According to r2SCAN+rVV10, SiF₄ on the hydroxylated (0001) face of alpha-phase Al₂O₃ bearing 15.3 bridging OH nm⁻² (molecularly adsorbed at 0.73 per nm²) (remark: a bond of the surface opens) has a shortest bond length between an Si atom of the adsorbate and an O atom of the surface of 1.72 angstrom, a min. d(H···F), H-bond with surface O-H as the donor of 1.76 angstrom and a largest-magnitude change in Si-F bond length on adsorption (signed) of 0.121 angstrom.